[PBEsol] intermetallic CaScPt2Ga2 in P-3m1: volume = 18.8 Å³ per atom
[r²SCAN+rVV10] lead cadmium tin telluride PbCdSn2Te4 in C2/m: volume = 31.3 Å³ per atom
[HSE06] MgIn2S2Te2 in C2: volume = 31.0 Å³ per atom
[MACE-MPA-0+D3(BJ) (machine-learned potential)] Zn2BiSbN4 in Pmn21: volume = 14.6 Å³ per atom
[LDA] LiAgCuTaTe4 in P222: volume = 28.1 Å³ per atom
[PBEsol] RhCoPt2 in R-3m: volume = 13.7 Å³ per atom
[HSE06] Ga3Al3Sb2PAs3 in Cm: volume = 24.3 Å³ per atom
[r2SCAN] Ca3LaPt2Si2 in Pm: volume = 24.8 Å³ per atom
[PBEsol] intermetallic Ta5Mo3 in P4/mmm: volume = 16.6 Å³ per atom
[MACE-MPA-0 (machine-learned potential)] ordered Sn0.4Ge0.6S0.2Se0.8 in Cm: volume = 24.7 Å³ per atom
[PBEsol] lanthanum palladium silicide LaPdSi in Fdd2: volume = 21.7 Å³ per atom
[SevenNet-l3i5+D3(BJ) (machine-learned potential)] indium gallium aluminum telluride In3GaAl2Te6 in Cm: volume = 32.2 Å³ per atom
[r²SCAN+D3(BJ)] ordered Ba0.5Sr0.5Tl2O2 in P2/m: volume = 21.5 Å³ per atom
[rVV10] ZrSiS4 in P2/m: volume = 21.0 Å³ per atom
[PET-MAD-S 1.6 (machine-learned potential)] Ba2Au in I4/mcm: volume = 40.8 Å³ per atom
[rVV10] ordered MoSe1.5Te0.5 in C2/m: volume = 22.7 Å³ per atom